Calculated properties

At the HSE06-D3(BJ)//r2SCAN+rVV10 with a ωB97M-V cluster correction level, the reaction Y-O-H* + ZrCl4 → Y-O-ZrCl3* + HCl (next cycle's ligand exchange; following O-H* + YCp3 → O-Y(C5H5)2* + CpH and then O-Y(C5H5)2* + H2O → O-Y(C5H5)(OH)* + CpH and then O-Y(C5H5)(OH)* + H2O → O-Y(OH)2* + CpH; the grafted Y is bonded to three O and one OH of the surface) on α-cristobalite SiO2(101) surface with 4.9 single silanol groups/nm² (periodic cell with a 1.63 nm² cross section) (remark: not checked against measurements; a surface group had already gained or lost an atom, unlike in the equation; includes a rearrangement of the surface; the starting fragment isn't quite the equation's) shows an adsorption energy before reaction (negative if bound) of -2.75 eV.

According to RPBE//r2SCAN+rVV10, the reaction HCl(g) → Cl* + H* (dissociative adsorption; Cl goes to the In adatom and H to the In rest atom) at an adatom and the nearest rest atom (bare In and bare In) on clean (2×2)-reconstructed InN(0001) with indium adatoms (1.30 nm² slab cell) (remark: not checked against measurements; its electronic state is in doubt; the path was followed in a higher electronic state; the surface has already gained unpaired spins) has an adsorption energy before reaction (negative if bound) of 0.00 eV.

At the HSE06-D3(BJ)//r2SCAN+rVV10 with a ωB97M-V cluster correction level, the etch step (*N)2(*NH)SiCl + HCl(g) → (*N)(*NH)SiCl2 + *NH (HCl breaking the Si-N back bond (to *N)) on β-Si3N4(0001) with 6.0 × 10¹⁴ Cl/cm² and 6.0 × 10¹⁴ NH/cm² (periodic slab with a lateral area of 1.50 nm²) (remark: not checked against measurements) shows an adsorption energy before reaction (negative if bound) of -0.15 eV.

At the RPBE//r2SCAN+rVV10 level, the reaction Ga(CH3)3(g) → Ga(CH3)2* + CH3* (dissociative adsorption; Ga(CH3)2 goes to the N atom and CH3 to the Ga atom) at two bonded surface atoms (bare Ga and bare N) on pristine GaN(10-10) surface with −1.5% strain applied in the surface plane (1.28 nm² slab cell) (remark: not checked against measurements) shows an adsorption energy before reaction (negative if bound) of -0.21 eV and a reaction energy (from the separated reactants to the product) of -1.21 eV.

At the rev-vdW-DF2//r2SCAN+rVV10 level, the etch step (*Si)2(*SiH)Si• + Cl2(g) → (*Si)2(*SiH)SiCl + Cl(g) (the dangling bond taking Cl from Cl2) on Si(100)-(2×1), with one H on each dimer atom (1.18 nm² cell) (remark: not checked against measurements; without the halogen atom's spin-orbit coupling) shows an adsorption energy before reaction (negative if bound) of -0.34 eV.

According to HSE06-D3(BJ)//r2SCAN+rVV10, the reaction O-H* + SnMe(NMe2)3 → O-SnMe(NMe2)2* + HNMe2 (first ligand exchange) on InGaZnO4 (amorphous, OH coverage 6.9 nm⁻²) (periodic cell with a 1.16 nm² cross section) (remark: not checked against measurements; one patch of a glass that a learned potential made) has an adsorption energy before reaction (negative if bound) of -1.83 eV, a reaction energy (from the separated reactants to the separated products) of -2.01 eV, a reaction energy (from the separated reactants to the adsorbed products, before desorption) of -2.81 eV and a desorption energy of the gaseous product of 0.80 eV.

According to HSE06-D3(BJ)//r2SCAN+rVV10, the ligand transfer O* + GeF4 → O-GeF3* + F*, which hands F to a top Mo atom (originally bonded to 6 O) on α-MoO3 (010), clean surface (lateral cell area of 1.29 nm²) (remark: not checked against measurements; the slab may be too thin) has an adsorption energy before reaction (negative if bound) of -0.29 eV and a reaction energy (from the separated reactants to the product) of 0.49 eV.

At the HSE06-D3(BJ)//r2SCAN+rVV10 level, the ligand transfer F* + Al(C2H5)3 → C2H5* + AlF(C2H5)2, which hands C2H5 to a top Al atom (originally bonded to 5 F) on α-AlF3(01-12) at its fivefold site (1.92 nm² cell) (remark: not checked against measurements) shows an adsorption energy before reaction (negative if bound) of -2.14 eV, a reaction energy (from the separated reactants to the adsorbed products, before desorption) of -1.20 eV and a reaction energy (from the separated reactants to the separated products, in the surface's lowest form found) of 0.41 eV.

According to r2SCAN+rVV10, the etch step (*Ge)2(*GeH)Ge(SH) + HBr(g) → (*Ge)2GeBr(SH) + *GeH2 (HBr breaking the Ge-Ge dimer bond) on Ge(100)-(2×1) slab, one SH plus one H per dimer, every SH on the same row side (initial-state site: d(Ge–S) = 2.26 Å, d(Ge–Ge) = 2.45, 2.46, 2.50 Å, cell area 1.28 nm²) (remark: not checked against measurements) has an adsorption energy before reaction (negative if bound) of -0.36 eV, a reaction energy (from the separated reactants to the product) of -0.08 eV and a reaction energy (from the separated reactants to the product, at the best site found) of -0.52 eV.

According to ωB97M-V//r2SCAN+rVV10, the reaction O-H* + Sb(NMe2)3 → O-Sb(NMe2)2* + HNMe2 (first ligand exchange) on hydroxylated α-Al2O3 substrate, (0001) face, bridging OH site density 15.3 nm⁻² (1.37 nm² slab cell) (remark: not checked against measurements) has an adsorption energy before reaction (negative if bound) of -0.95 eV, a reaction energy (from the separated reactants to the separated products) of -1.01 eV, a reaction energy (from the separated reactants to the separated products, at the best site found) of -1.15 eV and a reaction energy (from the separated reactants to the adsorbed products, before desorption) of -0.53 eV.

According to HSE06-D3(BJ)//r2SCAN+rVV10 with a ωB97M-V cluster correction, the etch step (*C)2(*CH)CH + H2O(g) → (*C)2(*CH)C(OH) + H2(g) (H2O replacing H) on diamond(100)-(2×1), with one H on each dimer atom (1.01 nm² cell) (remark: not checked against measurements) has an adsorption energy before reaction (negative if bound) of -0.10 eV, a reaction energy (from the separated reactants to the separated products) of 0.87 eV, a reaction energy (from the separated reactants to the adsorbed products, before desorption) of 0.81 eV and a desorption energy of the gaseous product of 0.07 eV.

At the ωB97M-V//r2SCAN+rVV10 level, the reaction O-Sn(iPr)(NMe2)2* + H2O → O-Sn(iPr)(NMe2)(OH)* + HNMe2 (co-reactant's ligand exchange; following O-H* + Sn(iPr)(NMe2)3 → O-Sn(iPr)(NMe2)2* + HNMe2; the grafted Sn is bonded to one O and one OH of the surface) on hydroxylated wurtzite ZnO(0001), with 5.6 bridging OH per nm² (1.08 nm² cell) (remark: not checked against measurements; the polar slab has an unscreened field) shows an adsorption energy before reaction (negative if bound) of -1.05 eV, a reaction energy (from the separated reactants to the separated products) of 0.02 eV, a reaction energy (from the separated reactants to the separated products, at the best site found) of -0.83 eV, a reaction energy (from the separated reactants to the adsorbed products, before desorption) of -1.00 eV and a desorption energy of the gaseous product of 1.03 eV.